compound  space group  system  theory  remark  result
α-cristobalite SiO2(101) with 4.9 NH2 per nm²  -  band of the symmetric N-H stretch of weakly hydrogen-bonded NH2 bonded to Hf and Si (one mode per cell) at the reacting site after the step N-H* + HfCl4 → N-HfCl3* + HCl, 1.6 nm² cell  r2SCAN+rVV10  such values missed their lab check in r2SCAN+rVV10; one of several forms of this termination; the product may have lower forms  harmonic frequency ω 3372 cm-1; ω_harm (D in place of H) 2446 cm-1
adsorbate-free Ru(0001)  -  band of the bend of CH bonded to two C and Ru (the 4th highest in wavenumber of 4 such; 2 modes per cell) at the reacting site after the step Cu(acac)2 → Cu(acac)* + acac*, slab model with a cell area of 1.0 nm²  r2SCAN+rVV10  such values missed their lab check in r2SCAN+rVV10; the product may have lower forms  harmonic vibrational frequency (intensity-weighted average) 837 cm-1
Si(100)-(2×1) surface made up of H–Si–Si–NH₂ dimers with all NH₂ groups on one side of the row  -  band of the bend of SiH bonded to three Si (mixed with the wag of NH2 bonded to Si; 2 modes per cell) at the reacting site after the step N-H* + SiMe3(NMe2) → N-SiMe3* + HNMe2, slab model with a cell area of 1.2 nm²  PBEsol  the product may have lower forms  harmonic vibrational frequency (intensity-weighted average) 580 cm-1
adsorbate-free (1̄11) face of monoclinic-phase HfO₂  -  band of the skeletal bend at N bonded to two C and Hf (mixed with the Hf-N stretch of N bonded to two C and Hf; rock of CH3 bonded to N; the higher in wavenumber of 2 such; one mode per cell) at the reacting site after the step SiMe2(NMe2)2 → SiMe2(NMe2)* + NMe2*, slab model with a cell area of 1.3 nm²  PBEsol  such values missed their lab check in r2SCAN+rVV10; the product may have lower forms  harmonic frequency ω 510 cm-1
β-phase Si₃N₄ (0001) surface with areal densities of 6.0 NH₂/nm² and 6.0 NH/nm²  -  band of the symmetric N-H stretch of weakly hydrogen-bonded NH2 bonded to Hf and Si (2 modes per cell) at the reacting site after the step N-HfCl3* + N2H4 → N-HfCl2(NHNH2)* + HCl (earlier: HfCl4 binds at N-H and loses Cl as HCl), slab model with a cell area of 1.5 nm²  PBEsol  such values missed their lab check in r2SCAN+rVV10; the product may have lower forms  harmonic vibrational frequency (intensity-weighted average) 3304 cm-1
adsorbate-free Ir(111)  -  band of the rock of CH3 bonded to O (2 modes per cell) at the reacting site before the step OMe* + H* → MeOH (earlier: MeOH dissociates at a bond to H), slab model with a cell area of 1.0 nm²  PBEsol  such values missed their lab check in r2SCAN+rVV10  harmonic vibrational frequency (intensity-weighted average) 1092 cm-1
alpha-gallium(III) nitride  -  (Al_{Ga} + B_{Ga}) complex, charge +1, Cs symmetry, local vibrational mode: the 4th highest of 10 found about its light atoms, mostly of atoms other than the defect's B and Al, in a phonon gap  r²SCAN  its lab check passed, but had no case like this; further local modes may be missing  harmonic frequency ω 483 cm-1; harmonic frequency ω with nitrogen-15 substituted for one nitrogen-14 atom at a distance of 1.53 Å from the defect's boron 474 cm-1
amorphous InGaZnO4 with 6.9 OH per nm²  -  band of the bend of OH bonded to Ga and In (the higher in wavenumber of 2 such; one mode per cell) at the reacting site after the step O-SiH3* + H2O → O-SiH2(OH)* + H2 (earlier: SiH3(NiPr2) binds at O-H and loses NiPr2 as HNiPr2), 1.2 nm² cell  r2SCAN+rVV10  such values missed their lab check in r2SCAN+rVV10; one small patch, and a learned potential made the glass; the product may have lower forms  harmonic frequency ω 1104 cm-1; ω_harm (D in place of H) 811 cm-1
α-quartz germanium oxide  P3₁21  (V_{Ge} + Hᵢ) complex, charge -1, C1 symmetry, local vibrational mode: the highest of 5, mainly a stretch of O-H  r²SCAN  rough, as the stretch pulls hard on its neighbours  harmonic frequency ω 2812 cm-1; harmonic wavenumber for a supercell of 72 lattice sites with single-k-point sampling 2752 cm-1; harmonic vibrational frequency of the deuterated defect (H → D) 2056 cm-1; harmonic vibrational frequency with ¹⁸O substituted for ¹⁶O at an O site 1.02 Å from the defect H atom 2802 cm-1
sinoite (disilicon dinitride oxide)  -  (Al_{Si} + Al_{Si}) complex, charge 0, C1 symmetry, local vibrational mode: the highest of 2, mainly a stretch of N-Al, in a phonon gap  r²SCAN  its lab check passed, but had no case like this; a nearby empty level may soften the modes too much  harmonic frequency ω 834 cm-1; harmonic frequency ω with nitrogen-15 substituted for one nitrogen-14 atom at a distance of 1.85 Å from the defect's aluminum 816 cm-1
zinc-blende Si₀.₅Ge₀.₅  -  (B_{Si} + V_{Si}) complex, an ordered alloy, charge 0, Cs symmetry, local vibrational mode: the highest of 3  r²SCAN  the cell may be too small; may depend on the cell's size and k-points  harmonic frequency ω 568 cm-1; harmonic local-mode frequency with boron-10 substituted for the defect's boron-11 atom 594 cm-1
wurtzite aluminum nitride  P6₃mc  C_{N} defect, charge +4, Cs symmetry, local vibrational mode: the only one, mainly a stretch of N-C  PBEsol at r2SCAN's lattice  -  harmonic frequency ω 1409 cm-1